Calculated properties

| Compound | Symmetry | Case | Method | Remark | Result |
|---|---|---|---|---|---|
| Cs₂CuTe₂ | C2/m, no. 12 | keeping the Cs₂PdTe₂ lattice | PBEsol | - | calculated electronic band gap 0.00 eV |
| AuInGeS₄ | I-4, no. 82 | - | MACE-MPA-0+D3(BJ) (machine-learned potential) | - | lowest optical-branch frequency at the BZ center (negative for an imaginary mode) 23.01 cm⁻¹ |
| CrAs₂Se₆ | R3, no. 146 | keeping the CrP₂Se₆ lattice | TM | - | density of states within about 0.2 eV of the Fermi energy 0.640 states/eV per atom; spin polarization ratio near the Fermi energy 49.36 %; highest spin moment of any atom 2.733 Bohr magnetons |
| Pd₂AuCuSn₄ | P-31m, no. 162 | - | MACE-MPA-0 (machine-learned potential) | - | Voigt–Reuss–Hill shear modulus 21.05 GPa; VRH-averaged elastic modulus E 58.10 GPa; frequency of the highest optical mode at Γ in the computed cell 201.9 cm⁻¹; energy relative to the P-3m1 ordering 4.957 meV per atom; Poisson's ratio (Voigt–Reuss–Hill average) 0.380; polycrystalline longitudinal sound velocity 3.427 km/s |
| ordered Ge₃Sn₀.₅Si₁.₅C₃ | Pm, no. 6 | (001) in-plane biaxial strain of -1% | HSE06 | - | distance from silicon to the furthest atom in its first coordination sphere 1.990 Å; (001) out-of-plane strain 0.329 % |
| CoPt₅Cu₄ | P4/mmm, no. 123 | - | PET-OMat-S (machine-learned potential) | - | enthalpy of formation -0.13 eV atom⁻¹ |
| Sc₃S | Cmcm, no. 63 | -3% uniaxial strain parallel to [010] | PBEsol | - | density of states within about 0.2 eV of the Fermi energy 0.972 states/eV per atom; strain energy per atom 5.169 meV per atom; uniaxial normal stress (compression negative) -2.591 GPa |
| HfAuGeSi | P4/nmm | - | r2SCAN+rVV10 | - | density of states within about 0.2 eV of the Fermi energy 0.392 states/eV per atom |
| GeC | P3m1, no. 156 | (0001) in-plane biaxial strain of -3% | rev-vdW-DF2 | - | density of states within about 0.2 eV of the Fermi energy 0.181 states/eV per atom; strain energy per atom 22.80 meV per atom; average in-plane normal stress (+ tensile, − compressive) -10.30 GPa |
| MoSe₂ | C2/m, no. 12 | - | LDA | - | cell volume per atom 19.7 Å3/atom |
| MgGa₂S₄ | R3m, no. 160 | - | LAK | - | effective mass of electrons 0.18 m_e |
| ordered Ba₀.₅Sr₀.₅Al₂O₂Se₂ | C222, no. 21 | - | r2SCAN | - | enthalpy of formation -2.18 eV atom⁻¹ |
| Nb4Co3Ni3Cu2 | Pm | +1.6% biaxial strain in the (001) plane | r2SCAN | - | unit-cell edge length a 4.856 Å; b lattice parameter 7.797 Å; lattice constant c 4.778 Å; ρ 9.058 g/cm3; mean NN distance 2.495 Å; shortest bond length from Nb to its first coordination sphere 2.741 Å |
| Au6Al | R-3 | - | EAM (force field) | doubtful: it relaxed to a cell whose proportions differ from the given one's by over 8% | lowest optical-branch frequency at the BZ center (negative for an imaginary mode) 25.75 cm⁻¹ |
| L12 PdCu₃ | Pm-3m, no. 221 | - | RPA@r2SCAN | - | enthalpy of formation -0.13 eV atom⁻¹ |
| C₁₈H₁₂N₄ | P-1, no. 2 | - | HISS | doubtful | hole effective mass mh* harmonically averaged over directions 0.877 m_e |
| TaB12 | Fm-3m | - | PET-OMat-S (machine-learned potential) | without LO-TO splitting | highest optical phonon frequency at Γ 1156 cm⁻¹ |
| Cr₂AlN | P6₃/mmc, no. 194 | - | AM05 | - | magnetic moment 0.63 μ_B/atom |
| V3PdCu | I4mm | - | LDA | - | density of states within about 0.2 eV of the Fermi energy 0.913 states/eV per atom |
| Hf₂PtSe₆ | R-3, no. 148 | - | LDA | - | effective mass of electrons 0.55 m_e |
| Ca₂Pt | R-3m, no. 166 | keeping the Ba₂Pt lattice | PBEsol+SOC | - | density of states within about 0.2 eV of the Fermi energy 0.455 states/eV per atom |
| TiSOCl₆ | P-1, no. 2 | - | LDA | - | calculated Eg^dir 2.322 eV |
| CaPt₂GaSi | P4/nmm, no. 129 | - | MACE-MPA-0 (machine-learned potential) | without LO-TO splitting | highest optical phonon frequency at Γ 351 cm⁻¹ |
| RePd₆Au₂ | C2/m, no. 12 | (010) in-plane biaxial strain of -0.5% | r2SCAN | - | density of states within about 0.2 eV of the Fermi energy 1.074 states/eV per atom; strain energy per atom 0.431 meV per atom; average in-plane normal stress (+ tensile, − compressive) -0.961 GPa |
| VCo | P4/nmm, no. 129 | - | PBEsol | - | magnetic moment 0.38 μ_B/atom |
| ordered SnSe₀.₅Te₀.₅ | Pmn2₁, no. 31 | - | evGW0@PBEsol | - | calculated Eg^dir 0.993 eV |
| Lu₃AlO | Pm-3m, no. 221 | - | HSE06 | - | density of states within about 0.2 eV of the Fermi energy 0.527 states/eV per atom |
| TiAg | Pm-3m, no. 221 | - | rev-vdW-DF2 | - | magnetic moment 0.48 μ_B/atom |
| W₃Mo₄ | Fmm2, no. 42 | under an applied pressure of 4 GPa | PBEsol | - | density of states within about 0.2 eV of the Fermi energy 0.575 states/eV per atom |
| Y3Pt2AuIn3 | P-62m | - | HSE06 | - | cell volume per atom 21.9 Å3/atom |
| Zr2BC | Cmcm | on the lattice of Zr2BN | PET-OMat-S (machine-learned potential) | - | Voigt–Reuss–Hill shear modulus 130.1 GPa; VRH-averaged elastic modulus E 325.4 GPa; Poisson's ratio (Voigt–Reuss–Hill average) 0.251; polycrystalline longitudinal sound velocity 7.704 km/s; S-wave velocity of the polycrystalline material 4.444 km/s; Debye temperature from elastic constants 625.7 K |
| Ti₄AuHgC₂ | P-6m2, no. 187 | - | PBEsol | - | density of states within about 0.2 eV of the Fermi energy 0.670 states/eV per atom |